DFT results

Crystal & Space group & System & Theory & Remark & Substitution energy E_sub [eV] \\
\hline
AgBSe2 & P1, No. 1 & Br substituting for Se (site 2 of 4), 1-in-16 replacement & DFT-HSE06 & doubtful: it includes the strain energy of another functional's geometry & 1.69 \\
SrSn2 & P-3m1, No. 164 & Ga substituting for Sn, 1-in-18 replacement & DFT-HSE06 & - & -0.12 \\
β-ZnP2 & - & Cl substituting for P (site 3 of 4), 1-in-16 replacement & MACE-MPA-0 (machine-learned potential) & - & 0.74 \\
SnSiGe2 & P3m1, No. 156 & Sb substituting for Sn (site 1 of 4), 1-in-12 replacement & SevenNet-0 (machine-learned potential) & - & 0.17 \\
BaMg2SbBi & P3m1, No. 156 & Te substituting for Sb, 1-in-9 replacement & DFT-PBEsol & - & -0.28 \\
lithium niobite (LiNbO2) & - & Pt substituting for Li, 1-in-8 replacement & DFT-HSE06 & - & 5.89 \\
CuFeSb & R-3m & Pd substituting for Cu (6-fold site), 1 in 8 & DFT-r2SCAN & doubtful: it includes the strain energy of another functional's geometry & -0.05 \\
Ca2AlGeP & P-1, No. 2 & In substituting for Al, 1-in-6 replacement & PBEsol+D3(BJ) & doubtful: it includes the strain energy of another functional's geometry & 0.60 \\
WGe2 & I4/mmm, No. 139 & Ag substituting for Ge, 1-in-18 replacement & SevenNet-l3i5 (machine-learned potential) & - & 1.43 \\
Mg8Ga & I4/mmm, No. 139 & Sn substituting for Ga, 1-in-8 replacement & DFT-HSE06 & - & -0.26 \\
Mg2SiO4 & Cmc21 & Sn substituting for Mg (4-fold site), 1 in 20 & DFT (LDA) & doubtful: it includes the strain energy of another functional's geometry & 6.06 \\
Sc2C & P-3m1, No. 164 & La substituting for Sc, 1-in-18 replacement & DFT-r2SCAN & - & 1.09 \\